compound; system; functional; remark; log10 of the rate constant (s⁻¹) from the adsorbed state at 25 °C; log10 of the rate constant (s⁻¹) from the adsorbed state at 250 °C; log10 of the rate constant (s⁻¹) from the adsorbed state at 600 °C
OH-covered amorphous SiO₂ (4.1 nm⁻²); etch step (*O)3Si(OH) + HF(g) + HF(g) → (*O)2SiF(OH) + *OH + HF(g) (HF breaking the Si-O back bond, with a second HF as the proton's relay), site with one Si atom initially bonded to four O atoms (1.60, 1.63, 1.64, 1.64 Å), 1.45 nm² surface cell; transition-state theory on r2SCAN+rVV10; "this method missed its lab check on barriers; one patch of a glass that a learned potential made; one site of one small amorphous model; the surface is metastable, as it has a lower form"; -7.9; 0.7; 5.2